Relaxed structures from a DFT study of a free-standing (110) film of 6 cation layers cut from tetragonal (P42/nmc) Hf0.5Zr0.5O2; indexed on a 3.6 × 3.6 × 5.2 Å cell, Hf and Zr in alternate planes, with 2 HCl taken up on each face per 26 Å² cell

They can include metastable forms, forms that only their symmetry keeps from distorting, and reference structures, such as a clean host or a free molecule. Many lattices were held, and may come from another functional. Learned potentials proposed many of the starting structures, and made any amorphous part.

A film (4 Cl, 4 H, 6 Hf, 24 O and 6 Zr atoms), relaxed in r2SCAN+rVV10:
44
Lattice="5.0625 0 0 0 5.1806 0 0 0 31.1" pbc="T T F"
Cl 0.716 1.936 6.979
Cl 3.141 4.441 6.993
H 3.115 1.962 7.456
H 0.439 4.68 7.532
O 3.286 1.81 8.397
O 0.61 4.501 8.47
Hf 5.026 2.625 9.206
Zr 2.501 0.013 9.254
O 1.252 1.452 10.286
O 3.716 3.796 10.306
O 3.78 1.181 10.617
O 1.277 3.973 10.666
Zr 5.043 0.007 11.723
Hf 2.517 2.581 11.738
O 1.333 1.046 12.879
O 3.784 4.078 12.92
O 3.816 1.536 13.08
O 1.308 3.587 13.137
Zr 2.535 5.165 14.246
Hf 5.047 2.585 14.318
O 3.808 1.015 15.531
O 1.274 1.542 15.537
O 3.806 3.639 15.564
O 1.277 4.166 15.57
Hf 2.516 2.595 16.782
Zr 0.004 0.016 16.855
O 3.84 1.594 17.963
O 1.284 3.645 18.02
O 1.254 1.103 18.181
O 3.865 4.134 18.223
Hf 5.048 2.599 19.363
Zr 2.512 5.173 19.378
O 3.808 1.207 20.434
O 1.25 3.998 20.484
O 1.186 1.384 20.796
O 3.784 3.727 20.815
Zr 5.033 5.167 21.847
Hf 2.496 2.555 21.895
O 3.145 0.682 22.632
O 0.758 3.372 22.705
H 2.975 0.503 23.57
H 0.586 3.221 23.646
Cl 0.615 0.742 24.107
Cl 3.251 3.248 24.121

A film (4 Cl, 4 H, 6 Hf, 24 O and 6 Zr atoms), relaxed in r2SCAN+rVV10:
44
Lattice="5.0625 0 0 0 5.1806 0 0 0 32" pbc="T T F"
Cl 3.276 1.791 6.977
Cl 0.776 4.553 7.291
H 0.508 1.899 7.523
H 3.155 4.116 7.804
O 0.743 2.004 8.458
O 3.298 4.35 8.74
Zr 2.4 1.045 9.163
Hf 5.027 3.558 9.55
O 1.134 5.045 10.185
O 3.793 1.933 10.429
O 1.286 2.375 10.865
O 4.016 4.394 11.268
Zr 0.189 0.827 11.823
Hf 2.728 3.137 12.181
O 1.48 4.692 12.705
O 3.777 1.573 13.155
O 1.232 1.96 13.491
O 3.578 3.981 13.954
Zr 2.315 0.385 14.453
Hf 4.845 2.681 14.852
O 1.017 4.267 15.321
O 3.779 1.121 15.82
O 1.266 1.53 16.134
O 4.005 3.529 16.615
Zr 0.193 5.119 17.097
Hf 2.728 2.23 17.5
O 1.491 3.82 17.973
O 3.799 0.678 18.458
O 1.254 1.078 18.787
O 3.575 3.086 19.258
Zr 2.326 4.671 19.755
Hf 4.851 1.785 20.137
O 1.035 3.364 20.66
O 3.817 0.223 21.051
O 1.282 0.639 21.46
O 3.955 2.615 21.883
Zr 0.118 4.257 22.359
Hf 2.697 1.397 22.834
O 1.257 2.792 23.295
O 3.465 4.798 23.426
H 1.205 2.876 24.261
H 3.334 4.391 24.303
Cl 0.96 0.174 24.533
Cl 3.538 2.29 25.023

A film (4 Cl, 4 H, 6 Hf, 24 O and 6 Zr atoms), relaxed in r2SCAN+rVV10:
44
Lattice="5.0625 0 0 0 5.1806 0 0 0 31.5" pbc="T T F"
Cl 3.282 0.722 7.01
Cl 0.808 3.404 7.214
H 0.562 0.695 7.591
H 3.201 3.146 7.591
O 0.772 0.841 8.527
O 3.351 3.342 8.529
Zr 2.497 5.107 9.237
Hf 5.047 2.548 9.415
O 3.705 1.176 10.296
O 1.246 3.864 10.335
O 1.178 1.347 10.881
O 3.825 3.776 10.876
Hf 2.479 2.574 11.891
Zr 5.012 5.159 11.875
O 3.788 1.325 12.894
O 1.248 3.882 12.907
O 1.256 1.316 13.449
O 3.784 3.904 13.446
Zr 2.505 0.004 14.472
Hf 5.038 2.596 14.456
O 3.779 1.31 15.481
O 1.228 3.888 15.486
O 1.247 1.316 16.029
O 3.761 3.885 16.025
Zr 5.035 0.005 17.036
Hf 2.505 2.596 17.054
O 3.797 1.329 18.062
O 1.271 3.923 18.062
O 1.268 1.345 18.615
O 3.797 3.9 18.605
Hf 5.017 2.581 19.624
Zr 2.487 5.169 19.63
O 3.715 1.354 20.632
O 1.289 3.799 20.635
O 1.174 1.199 21.208
O 3.772 3.873 21.175
Hf 2.512 2.562 22.102
Zr 5.026 5.125 22.26
O 3.299 0.85 22.98
O 0.813 3.361 22.978
H 3.095 0.704 23.918
H 0.663 3.169 23.918
Cl 3.33 3.41 24.304
Cl 0.745 0.737 24.49
